{"formula": "formerly bare NbN(100) after exchanging 1.3 N per nm² for Cl at 3 Cl per N", "case": "0.78 nm² cell", "xc": "r2SCAN+rVV10", "number of back bonds broken in the simulation cell": 0}
{"formula": "HCOOH* → HCO* + OH* on the Ru(0001) surface with 1.3 (Cp) nm⁻² preadsorbed", "case": "1.59 nm² cell", "xc": "rev-vdW-DF2", "remark": "this method missed its lab check on clean surfaces' barriers; any barrier to entering the layer is left out", "ETS relative to the gas-phase reactant [eV]": -0.62}
{"formula": "amorphous In-Ga-Zn oxide (In:Ga:Zn = 1:3:6)", "case": "O atom (of those within 4 Å) whose 1s level changes most at an O vacancy holding two H (charge 0)", "xc": "HSE06 on r2SCAN geometries", "remark": "such values missed their lab check; a learned potential made the glass; some sites include a lasting rearrangement of the glass", "8-site mean of the magnitude of C_Q = eQV_zz/h for O-17 [MHz]": 4.21, "8-site minimum of the magnitude of C_Q = eQV_zz/h for O-17 [MHz]": 2.50, "¹⁷O NMR quadrupolar coupling magnitude abs(C_Q), highest of 8 sites [MHz]": 6.13, "variability (1 SD) in the magnitude of the ¹⁷O QCC (C_Q) across 8 sites [MHz]": 1.30}
{"formula": "gas-phase dissociative ionization e⁻ + InCl2(SMe) → InCl2 + SMe⁺ (rearranged) + 2 e⁻", "xc": "PBE0-D3(BJ)//ωB97X-D3(BJ)", "remark": "not checked against measurements", "thermodynamic threshold energy at 0 K [eV]": 10.71}
{"formula": "cubic LiAl3", "sg": "Pm-3m", "case": "O_i-Va_Li", "xc": "RPBE + defect scattering theory", "remark": "not checked against measurements; probably only metastable against splitting into two defects", "residual resistivity per atomic percent in the dilute limit [μΩ cm per at.%]": 7.39}
{"formula": "the reaction CCC* → C2* + C* on Al/Cu-terminated η2-CuAl(001) (axes b < c < a)", "xc": "r2SCAN+rVV10//rev-vdW-DF2", "remark": "not checked against measurements", "ΔE_rxn (species adsorbed separately) [eV]": -0.11}
{"formula": "wurtzite AlN", "case": "W_Al center, charge +1, spin 1, about C3v symmetry", "xc": "DD-PBE0 on HSE06 geometries", "total spin population on the Al atoms [electrons]": 0.15, "total spin population on the N atoms [electrons]": 0.40, "total spin population on the W atoms [electrons]": 1.45}
{"formula": "Ge–O bond cleavage in Ge(OGeH3)2(OH)-OGeH3 (a cluster model of GeO2) by F⁻ in aqueous solution", "case": "3 further explicit waters, etchant at 1 mol/L, associative path", "xc": "LC-ωPBE-D3(BJ)/SMD//B3LYP-D4", "remark": "this method missed its lab check; the change with temperature is unreliable", "log10 of the Eyring rate constant per bond (s⁻¹) at 80 °C and 1 M etchant": -1.2}
{"formula": "Si0.5Ge0.5(100) decorated with OH on each dimer's Si atom and H on its Ge atom, zigzag along the row", "case": "gain peak (mostly the antisymmetric Si-O stretch of O bonded to two Si) in the infrared difference spectrum (after less before, reacting groups only, field normal to the surface, 20 cm-1 line width) of the step O-H* + SiMe3(NMe2) → O-SiMe3* + HNMe2, 1.2 nm² cell", "xc": "r2SCAN+rVV10", "remark": "one random arrangement of the alloy; the product may have lower forms", "band position (harmonic approximation) [cm⁻¹]": 1050}
{"formula": "monoclinic ZrO2", "case": "Nb_Zr-Si_Zr, charge -1, spin 1, about C1 symmetry, nucleus: O with 3 Zr at 2.14 to 2.22 Å and 1 Nb at 2.21 Å, 2.21 Å from the atom with the most spin", "xc": "hybrid DFT (HSE06)", "isotropic ¹⁷O hyperfine constant A_iso [MHz]": 0.91, "anisotropic ¹⁷O hyperfine coupling constant b (A∥ = a + 2b) [MHz]": -2.37, "nuclear quadrupole coupling constant of ¹⁷O [MHz]": -1.07, "asymmetry parameter η": 0.27, "∫(ρ↑ − ρ↓) dV over the atom's Voronoi cell [electrons]": 0.053, "site-projected net spin of p character (PAW sphere) [electrons]": 0.007}
{"formula": "bare W(110) surface", "case": "N atom (bonded to 2 C and Zr) of intact adsorbed ZrCp(NMe2)3, coverage 0.88 per nm²", "xc": "r2SCAN ΔSCF on r2SCAN+rVV10 geometries", "remark": "not checked against measurements; partly dissociated, with a bond stretched by over 18%", "initial-state part of the N 1s shift (relative to N bonded to 2 C and Zr in gaseous ZrCp(NMe2)3, a mean over 3 such atoms, after adding the adsorbate-free surface's work function) [eV]": 1.77}
{"formula": "cubic Rh", "sg": "Fm-3m", "case": "ruthenium as a solute on the (111) face, unreconstructed, with the B step (close-packed, with a triangular microfacet), on the vicinal (332) surface with terraces 12.3 Å wide, one Ru per 8.0 Å of step, with Ru in place of a top-layer Rh atom in the terrace's middle", "xc": "DFT-PBEsol", "remark": "converged only to about 0.04 eV", "work function minus that of the bare surface [eV]": 0.10}
{"formula": "Ta at the Σ9 (111)/(-1-15)[1-10] asymmetric tilt grain boundary in fcc Cu", "case": "substituting for Cu 1.0 Å from the boundary plane, one solute atom per 1.00 nm²", "xc": "DFT (r2SCAN)", "remark": "this method missed its lab check", "dopant or impurity segregation energy, bulk Cu substitutional site as zero (negative if trapped) [eV]": -0.38}
{"formula": "Si(100)-(2×1):H,NH2 with one of each on every dimer and all NH2 along the same edge of the row", "case": "Ta atom (bonded to 5 Cl, and to N of the surface) of intact adsorbed TaCl5, coverage 0.85 per nm²", "xc": "HSE06 ΔSCF on r2SCAN+rVV10 geometries", "remark": "not checked against measurements; less sure, as electrons probably drifted into a level that the hole pulls down; less sure for a transition metal in a compound", "Ta 4f7/2 core-level shift with respect to Ta bound to 5 Cl atoms in gaseous TaCl5 [eV]": -3.07}
{"formula": "alpha-Al2O3", "sg": "R-3c", "case": "Cu_Al center, net spin 1 μB at charge +1 and 2 μB at charge 0", "xc": "HISS", "remark": "the carrier changes its orbital on the way; such barriers missed their lab check, and real ones can be far lower", "Eb (Marcus), hole capture, q = 0 [eV]": 0.06}
{"formula": "Ge–Si bond cleavage in Ge(SiH3)2(OH)-SiH3 (SiGe cluster model) by OH⁻ and N(CH3)4⁺ in aqueous solution", "case": "3 further explicit waters, etchant at 1 mol/L, its parts already together, associative path", "xc": "PBE0-D3(BJ)/SMD//B3LYP-D4", "remark": "this method missed its lab check; ωB97M-V's barriers for Ge and SiGe are far above those from measured etch rates", "ΔG‡ at 25 °C (maximum rise in G from the reactants or any prior minimum) [kJ/mol]": 85.5, "log10 of the per-bond transition state theory rate in s⁻¹ at 25 °C with 1 M preformed etchant complex": -2.2}
{"formula": "In on S's site in free-standing monolayer 1T-SnS2", "xc": "dielectric-dependent range-separated hybrid r2SCAN", "remark": "a further charge may be stable", "q at EF = E_VBM + Eg/2 [e]": 1, "most positive stable charge state [e]": 1, "q_min (stable charge states) [e]": -1}
{"formula": "vitreous GeSe2", "case": "reaction Ge-Se + HF → Ge-F + H-Se of one molecule with one Ge-Se bond, at one 2.44 Å bond picked for a low transition state, with the attacked Ge bonded to 2 Se, and the leaving Se to 2 Ge at an angle of 94° to the bond", "xc": "transition-state theory on r2SCAN+rVV10", "remark": "not checked against measurements; a learned potential made the glass; may be several orders of magnitude too high; the attacked bond doesn't fully break; no tunnelling or back reaction", "common logarithm of the rate constant in s⁻¹ at T = 25 °C, given a molecule neighboring the bond": 0.5, "log₁₀ of the pseudo-first-order rate constant per bond in s⁻¹, in equilibrium with gas at 1 bar and 25 °C": 0.2}
{"formula": "amorphous Al2O3 layer on a bixbyite-structured In2O3(001) substrate", "case": "O atom (bonded to 1 Hf at 2.07 Å and 3 In at 2.15 to 2.41 Å; bonded to the added Hf; 2.4 Å into the bixbyite In2O3 from the interface) at Hf on In's site with added H (charge +2; 3.6 Å into the bixbyite In2O3 from the interface) in a stack", "xc": "r2SCAN ΔSCF on HSE06 geometries", "remark": "atoms' shifts narrowly missed their lab check; one small model of the interface", "O 1s binding energy shift with respect to the same atom without the defect [eV]": 0.91}
{"formula": "amorphous phase of In-Ga-Zn-O with 2:3:1 cation stoichiometry", "case": "O atom (bonded to 1 In and 2 Ga; 3.50 Å from the defect) at an O vacancy holding one H (charge +1; as H on metal; the missing O was bonded to 2 Ga and 1 Zn; nearest metals Ga at 1.7 Å, Ga at 1.7 Å, Zn at 2.6 Å, Ga at 3.5 Å and Zn at 3.5 Å)", "xc": "DFT (r2SCAN)", "remark": "not checked against measurements; a learned potential made the glass; includes a lasting rearrangement of the glass; without the cell's charged background, about 0.2 eV higher per unit of positive charge; with the core hole its sign may differ", "initial-state O 1s core-level shift (CLS) from the mean O binding energy in the defect-free film [eV]": -0.17, "initial-state O 1s core-level binding energy shift relative to the same atom in the defect-free structure [eV]": 0.06}
{"formula": "Au on Si's site with added H near the interface of SiO2 on Si0.75Ge0.25(001) strained to Si", "case": "3.6 Å into the Si0.75Ge0.25 from interface 1", "xc": "DFT (r2SCAN)", "remark": "one site in one model; not checked against measurements", "0/-1 trap level above the Si0.75Ge0.25 valence band edge [eV]": 0.18}
{"formula": "4H-SiC", "case": "B_C-Va_C, on the quasi-cubic site of C and the quasi-cubic site of C, net spin 1 μB at charge 0 and 0 μB at charge -1", "xc": "hybrid DFT (HSE06)", "ΔQ (0/-1) [amu^½ Å]": 1.87, "largest atomic displacement between the 0 and -1 charge states [Å]": 0.16}
{"formula": "NaCl-type SrO with 8 Ba substituted for Sr per 16 formula units", "case": "one quasi-random cell, stress-free, space group P1, pseudocubic axes a ≤ b ≤ c, single domain at 0 K and fixed strain", "xc": "DFT (LDA)", "remark": "the same calculation in r2SCAN+rVV10 missed its lab check; a very soft mode makes the permittivity uncertain along one axis; the cell is polar, so this may be a frozen ferroelectric's response", "smallest principal component of the static permittivity tensor": 45.2, "intermediate principal component of the diagonalized static dielectric tensor": 57.5, "static dielectric constant κ along the highest-permittivity principal axis": 87.9}
{"formula": "ferroelectric orthorhombic HfO2", "case": "Si_Hf-Sr_Hf, in its lowest form at each charge", "xc": "DFT (r2SCAN)", "remark": "not checked against measurements", "relaxation volume in charge state -2 with the Fermi level at the valence band maximum [Å³]": 10.8, "defect relaxation volume in charge state -2 at EF = E_CBM [Å³]": 7.2, "rate of change of the formation energy with equibiaxial tensile strain in (001), charge -2, Fermi level at the top of the valence band [meV/%]": -196, "strain sensitivity of the charged-state formation energy at the VBM, q = -2, uniaxial tensile stress along [100], signed per unit tensile strain [meV/%]": -26}